DFT results

1. B-doped SiGe (F-43m, 8.7×10²⁰ cm⁻³, 3.7% of Ge sites substituted), ordered alloy, periodic array of neutral dopants, at the undoped r2SCAN lattice, no spin-orbit coupling: TASK on r2SCAN geometries (remark: the same calculation in HSE06 missed its lab check) optical (conductivity) effective mass of holes 0.304 m_e, ħω_p 1.98 eV
2. vanadium metal in Im-3m, cubic, coherent (112) twin boundary, after sliding sideways from the ideal structure, under 2% compressive biaxial strain in the plane: RPBE on r2SCAN geometries (remark: not checked against measurements) fault energy per unit area 235 mJ/m²
3. In-Ga-Zn oxide (amorphous, 1:3:2 metal atomic ratio), O atom (neighbours Ga at 1.80 Å (which has 4 O), Ga at 1.83 Å (4 O), Ga at 2.01 Å (5 O); 2.87 Å from the defect) at an O vacancy holding two H (charge 0; as two H on metals; the missing O was bonded to 2 Ga and 1 Zn; nearest metals Ga at 1.9 Å, Ga at 2.0 Å, Zn at 2.2 Å, Ga at 3.1 Å and Ga at 3.2 Å): DFT (r2SCAN) (remark: such values missed their lab check; a learned potential made the glass) ¹⁷O NMR quadrupolar coupling parameter C_Q 4.97 MHz, η_Q 0.20
4. tantalum monoarsenide in I4_1md, tetragonal, freestanding [100]-oriented nanowire, 1.24 nm in diameter,, 24 atoms per repeat, as Ta12As12: RPBE on rescaled r2SCAN geometries (remark: partly reconstructed from the ideal cut; its moments gain little, and may vanish with more k-points) maximum atomic magnetic moment 0.21 μB, algebraically smallest magnetic moment on any atom (largest moment defined as positive) -0.17 μB, sum of local magnetic moments per 24-atom cell 0.03 μB
5. gaseous CoCl(OH), name: chloro(hydroxo)cobalt: binary-encounter-Bethe (BEB) theory on Hartree-Fock orbitals with an ωB97M-V threshold (remark: not checked against measurements; Hartree-Fock's electronic state may differ from DFT's) maximum total ionisation cross section by electron impact 8.00 Å², energy of the electron-impact ionisation cross-section maximum 84 eV
6. amorphous-phase Si2N2O, one Kr atom, at one cell's bottleneck, in a ring of 6 Si, 3 N and 3 O atoms, centred 1.46 Å from the nearest atom of the undisturbed glass, closest contact Kr to Si 2.24 Å, at the transition state: r2SCAN+rVV10 (remark: a learned potential made the glass; bonds of the glass change) highest harmonic vibrational wavenumber of the guest in the rigid glass 290 cm⁻¹, 2nd highest harmonic frequency of the guest (host atoms fixed) 190 cm⁻¹
7. the reaction IrI3* → IrI2* + I* on Ir(111): optB88-vdW//rev-vdW-DF2 (remark: this method puts whole depositions too far uphill) energy of reaction with all species adsorbed separately 0.05 eV
8. pre-reactive complex for gas-phase ligand exchange between Al(CH3)2Cl and SiH2Cl2 to form Al(CH3)Cl2 and SiH2ClCH3, singlet: ωB97X-D3(BJ) length of the Al–C bond that is cleaved in the reaction 1.94 angstrom, Mayer bond order of the reaction's scissile Al–C bond 1.10, length of the Si–Cl bond that is cleaved in the reaction 2.10 angstrom, Mayer bond order of the reaction's scissile Si–Cl bond 0.97, d(Al–Cl) for the bond formed by the reaction 2.55 angstrom, aluminum-chlorine bond order from Mayer analysis for the bond that the reaction forms 0.32